DFT results

## WRh4Pt4 (space group I4/mmm)
r2SCAN meta-GGA results
distance between nearest platinum atoms: 2.68 Å
dNN(W–Rh): 2.71 Å

## Ni2Al5 (space group P6_3/mmc)
r2SCAN meta-GGA results
dNN(Ni–Al): 2.35 Å

## La6Zn2In (space group Immm)
r2SCAN meta-GGA results
distance between nearest zinc atoms: 2.58 Å
dNN(La–Zn): 3.08 Å
dNN(La–In): 3.36 Å

## LaPt2Sn2 (space group P2_1/m)
r2SCAN meta-GGA results
dNN(Pt–Sn): 2.63 Å
dNN(La–Pt): 3.14 Å

## Ag2CrV2S6 (space group C2/m)
r2SCAN meta-GGA results
dNN(V–S): 2.31 Å
dNN(Ag–S): 2.36 Å
dNN(Cr–S): 2.38 Å

## Ac2MgMnS6 (space group P2_1/c)
r2SCAN meta-GGA results
dNN(Mn–S): 2.36 Å
dNN(Mg–S): 2.53 Å
dNN(Ac–S): 2.99 Å

## Cs2O2 (space group Immm)
r2SCAN+rVV10 results
distance between nearest oxygen atoms: 1.49 Å
dNN(Cs–O): 2.92 Å

## Ba4CaCu2Fe4F28 (space group C2)
r2SCAN+U results
dNN(Cu–F): 1.77 Å
dNN(Fe–F): 1.83 Å
dNN(Ca–F): 2.27 Å
dNN(Ba–F): 2.52 Å

## BiFe(SeO3)3 (space group P2_12_12_1)
r2SCAN+U results
dNN(Se–O): 1.69 Å
dNN(Fe–O): 1.98 Å
dNN(Bi–O): 2.21 Å

## LuAgSn (space group P6_3mc)
r2SCAN meta-GGA results
dNN(Ag–Sn): 2.79 Å
dNN(Lu–Ag): 2.98 Å

## LiCa4Ag3 (space group Pmm2)
r2SCAN meta-GGA results
dNN(Li–Ag): 2.73 Å
distance between nearest silver atoms: 2.84 Å
dNN(Ca–Ag): 3.15 Å

## PdPt2Cu (space group Imma)
r2SCAN meta-GGA results
dNN(Pd–Pt): 2.71 Å
dNN(Pt–Cu): 2.71 Å

## Sc2AlMoO6 (space group R3)
r2SCAN+U results
dNN(Al–O): 1.90 Å
dNN(Sc–O): 2.03 Å
dNN(Mo–O): 2.10 Å

## Sb2O3(TeO3)2 (space group P2_1/c)
r2SCAN meta-GGA results
dNN(Te–O): 1.87 Å
dNN(Sb–O): 1.90 Å

## SrPd3Al2 (space group Cmcm)
r2SCAN meta-GGA results
dNN(Pd–Al): 2.49 Å
dNN(Sr–Pd): 3.14 Å

## LaMgCo (space group Cmcm)
r2SCAN meta-GGA results
distance between nearest cobalt atoms: 2.26 Å
dNN(La–Co): 3.05 Å
dNN(Mg–Co): 3.11 Å

## Bi4Mn3ScO12 (space group C2)
r2SCAN+U results
dNN(Mn–O): 1.92 Å
dNN(Sc–O): 2.03 Å
dNN(Bi–O): 2.17 Å

## LaAu2Ge (space group P6_3/mmc)
r2SCAN meta-GGA results
dNN(Au–Ge): 2.80 Å
dNN(La–Au): 3.10 Å

## CuAl (space group P4/mmm)
r2SCAN meta-GGA results
dNN(Cu–Al): 2.57 Å

## Ba2Pd4GeSb3 (space group P-4m2)
r2SCAN meta-GGA results
dNN(Pd–Ge): 2.67 Å
dNN(Pd–Sb): 2.67 Å
dNN(Ba–Ge): 3.55 Å

## Pu2Br3Cl (space group C2/m)
r2SCAN+rVV10 results
dNN(Pu–Cl): 2.86 Å
dNN(Pu–Br): 3.01 Å

## Y2Sc3S7 (space group C2/m)
r2SCAN meta-GGA results
dNN(Sc–S): 2.54 Å
dNN(Y–S): 2.73 Å

## LaCoGe3 (space group I4mm)
r2SCAN meta-GGA results
dNN(Co–Ge): 2.29 Å
dNN(La–Ge): 3.14 Å

## Pb5PoS4 (space group Immm)
r2SCAN+rVV10 results
dNN(Pb–S): 2.92 Å
dNN(Pb–Po): 3.07 Å